Within an estimate of Eu²⁺'s light (r2SCAN+U ΔSCF and a learned potential's force constants), P4Rb6S16Sr3 (I-4c2) is found to have an estimated Eu²⁺ Stokes shift of 0.52 eV and an estimated Eu(II) PL linewidth at T = 300 K of 280 meV.

Within an estimate of Eu²⁺'s light (r2SCAN+U ΔSCF and a learned potential's force constants), Ca2N3P (Cmce) is found to have an estimated Eu²⁺ Stokes shift of 0.36 eV and an estimated Eu(II) PL linewidth at T = 300 K of 252 meV.

Ba2Br5Cs (P21/c) was studied in an estimate of Eu²⁺'s light (r2SCAN+U ΔSCF and a learned potential's force constants), where its estimated Eu²⁺ Stokes shift equals 0.15 eV and its estimated Eu(II) PL linewidth at T = 300 K equals 146 meV.